Simulation summary

CrZrTaO6 (space group P42nm)
functional: r2SCAN+U
rms vibrational amplitude of oxygen in the c direction at 298 K: 0.067 Å
298 K rms displacement ⟨u_⊥c²⟩^(1/2) of oxygen atoms: 0.076 Å

Ba2GaGeN (space group No. 11), at 300 K
functional: r2SCAN+rVV10
lattice heat conductivity: 2.8 W m-1 K-1
κ_L (isotopically pure): 2.8 W m-1 K-1
lattice thermal conductivity at a grain size of 100 nm: 1.9 W m-1 K-1
lattice thermal diffusivity α_L: 1.9 mm²/s
volumetric heat capacity at constant volume: 1.45 MJ/(m³ K)
mode-heat-capacity-weighted average anharmonic linewidth as a percentage of frequency: 2.1

Cs2SnSe3 (space group No. 12), at 300 K
functional: r2SCAN+rVV10
v_median of heat carriers along the axis of largest κ: 1.2 km s⁻¹
median lifetime of phonons carrying heat along the best-conducting direction: 2.3 ps

Aurivillius-phase PbBi2Nb2O9 (space group No. 36), at 300 K
functional: r2SCAN
size of cubic forces relative to harmonic forces in per cent for classical thermal motion: 15
4ph percentage of the scattering rate of heat-carrying modes: 17
percentage of lattice thermal conductivity from wave-like tunnelling: 57